r2SCAN+rVV10 predicts that La3AlO (space group Pm-3m) has a density of 6.04 g/cm³, an energy above competing phases of -34 meV/atom, a cohesive energy of 5.34 eV/atom and a states at Fermi level of 0.48 per eV per atom.
r2SCAN+rVV10 predicts that Bi2GeTe4 (space group R-3m) has a density of 7.31 g/cm³, an energy above competing phases of 22 meV/atom and a cohesive energy of 2.93 eV/atom. Experiment gives it a density of 7.512 g/cm³ (trigonal, X-ray density).